Pt3 S8 V2 (Pbam, No. 55) by DFT (r2SCAN) => nearest neighbours (Pt–S) 2.30 Å, nearest neighbours (V–S) 2.34 Å
Ba3 Cs2 Cu2 S10 Sb2 (C2/m, No. 12) by r2SCAN+rVV10 => nearest neighbours (S–S) 2.15 Å, nearest neighbours (Cu–S) 2.26 Å, nearest neighbours (Sb–S) 2.43 Å, nearest neighbours (Ba–S) 3.20 Å, nearest neighbours (Cs–S) 3.48 Å
Cl6 Cs2 Fe1 Rb1 (Fm-3m, No. 225) by r2SCAN+U+rVV10 => nearest neighbours (Fe–Cl) 2.39 Å, nearest neighbours (Rb–Cl) 3.03 Å, nearest neighbours (Cs–Cl) 3.85 Å
Cu1 Pt2 Sr4 (R-3m, No. 166) by DFT (r2SCAN) => nearest neighbours (Sr–Pt) 3.17 Å, nearest neighbours (Sr–Cu) 3.19 Å